crystal & space group & method & remark & formation energy from the elements [eV atom⁻¹] \\
\hline
Ga₂Te₂Se & Cc & GGA-PBEsol & - & -0.4 \\
AuSnSb2 & I-42d & PBEsol+D3(BJ) & doubtful: it includes the strain energy of another functional's geometry & 0.1 \\
Sn₂Te₃ & R3̄m & r2SCAN+rVV10+SOC & - & -0.2 \\
Cs2Mg2KTlTe4 & Cm & AM05 & - & -0.9 \\